Calculated properties

| crystal | case | functional | remark | result |
|---|---|---|---|---|
| O vacancy near the amorphous Al2O3/amorphous InGaZnO4 interface | 2.4 Å into the amorphous InGaZnO4 from interface 1, at a site bonded to 2 Ga + 1 Zn | TASK | one site in one model; a nearby site is lower; a lower state of another sort isn't counted; not converged with the cell's size; a lower structure may be missing; the same calculation in HSE06 missed its lab check | effective U for charge state +1 -0.75 eV |
| amorphous multicomponent oxide with In, Ga and Zn cations in a mole ratio of 3:2:1 | In atom (neighbours O at 2.11, 2.15, 2.17, 2.23 and 2.25 Å; H at 1.93 Å; nearest metal In at 3.09 Å; 1.93 Å from the defect) at an O vacancy holding one H (charge +1; as H on metal; the missing O was bonded to 2 In and 2 Ga; nearest metals Ga at 2.1 Å, In at 2.2 Å, In at 2.2 Å, Ga at 2.4 Å and In at 3.5 Å) | r2SCAN | not checked against measurements; a learned potential made the glass; without the cell's charged background, about 0.2 eV higher per unit of positive charge; with the core hole its sign may differ | initial-state In 1s binding energy relative to the average for indium in the defect-free film 0.15 eV; initial-state ΔBE(In 1s) vs. the same atom without the defect 0.18 eV |
| mono-H-terminated Si(100)-(2×1) (one H bonded to each dimer atom) | etch step (*Si)2(*SiH)SiF + HCl(g) → (*Si)(*SiH)SiClF + *SiH (HCl breaking the Si-Si back bond), 1.18 nm² cell | transition-state theory on r2SCAN+rVV10 | this method missed its lab check on barriers | log10 of the rate of passing over the activation barrier in s⁻¹ per available site, gas reactant at 1 Torr, 25 °C -14.4; log10 of the rate of passing over the activation barrier in s⁻¹ per available site, gas reactant at 1 Torr, 250 °C -6.9; log10 of the rate of passing over the activation barrier in s⁻¹ per available site, gas reactant at 1 Torr, 600 °C -2.8; log10 k (k in s⁻¹) at 25 °C, starting from the adsorbed state -8.8; log10 k (k in s⁻¹) at 250 °C, starting from the adsorbed state 0.2 |
| the gas-phase dissociative electron attachment e⁻ + Ru(dmpd) → Ru⁻ + dmpd | dmpd: 2,4-dimethylpentadienyl | ωB97M-V//ωB97X-D3(BJ) | not checked against measurements; an atom's spin-orbit lowering may be too small | 0 K thermochemical threshold energy 2.10 eV |
| Xe + Re system (two neutral atoms in free space) | lowest electronic state found, spin-unrestricted | scalar-relativistic CCSD(T) | unlike r2SCAN's | twice the total spin projection (2S_z) at 1.2 Å 1; twice the total spin projection (2S_z) at 1.4 Å 1 |
| Mo + Os system (two neutral atoms in free space) | lowest electronic state found, head-on collision, by centre-of-mass energy | scalar-relativistic CCSD(T) | not checked against measurements; less sure, as one determinant describes the pair poorly | distance of closest approach at 300 eV 0.945 Å |
| substitution step from [BF2(OH)(H2O)] + HF to [BF3(H2O)] + H2O in water | - | PBE0-D3(BJ)/SMD//B3LYP-D4 with 12 explicit outer waters | not checked against measurements, and ωB97M-V/SMD's mean absolute error on binding constants is 1.8 log units | log10 equilibrium constant (25 °C) 1.9 |
| an interstitial O2 molecule in amorphous InGaZnO4 (cooled at 3 K/ps) | at a site beside a void where it rests at charge 0 as a triplet O2 molecule, with O bonded to no metal, and O bonded to no metal | r2SCAN | a learned potential made the glass; not checked against measurements, and a related check on crystals missed; one site in one model | trap depth Ec − Et (0/2-) 0.13 eV; trap depth Ec − Et (0/1-) 0.34 eV; trap depth Ec − Et (1-/2-) -0.08 eV |